Task: estimate the rSCAN result for substitutional Cs on the Ba site (Cs_Ba) in Li2BaCaP2 (P-3m1) (substituted fraction x = 1/4) (remark: doubtful: it includes the strain energy of another functional's geometry).
Answer: substitution energy 2.74 eV

Task: estimate the DFT-LDA result for substitutional Ga on the In site (Ga_In) (next to 4 Sb) in In2Al2AsSb3 (Pm) (substituted fraction x = 1/8) (remark: doubtful: the k-points may have missed a band edge, or a crossing of bands).
Answer: calculated gap between filled and empty levels 0.035 eV

Task: estimate the r2SCAN+rVV10 result for Ba3Mn3Zn3Se8S (P1) (middle pair) (remark: not the ground state; doubtful: it includes the strain energy of another functional's geometry).
Answer: interaction energy of the pair (negative for attraction) 0.012 eV

Q: What does OFR2 give for Mg3Y3PdGa2 (P31m)?
A: The density of states within about 0.4 eV of the Fermi level is 0.720 states/eV per atom.

Task: estimate the r2SCAN+D3(BJ)-ATM result for substitutional Zr on the Sr site (Zr_Sr) (site 1 of 2) in Sr2CuGa (R3m) (substituted fraction x = 1/14).
Answer: density of states within about 0.4 eV of the Fermi level 0.757 states/eV per atom

Task: estimate the HSE06 hybrid DFT result for substitutional Cd on the Cu site (Cd_Cu) in PdCuSn4 (Fmmm) (substituted fraction x = 1/4) (remark: doubtful).
Answer: substitution energy 0.22 eV

Q: What does MACE-MPA-0 (machine-learned potential) give for Zr2BN (Cmcm)?
A: The formation energy is -1.28 eV/atom.

Task: estimate the r2SCAN meta-GGA result for substitutional Ni on the Zn site (Ni_Zn) (next to 1 Al, 8 Au and 5 Zn) in Au5Zn4Al (P4/mmm) (substituted fraction x = 1/16).
Answer: density of states within about 0.4 eV of the Fermi level 0.242 states/eV per atom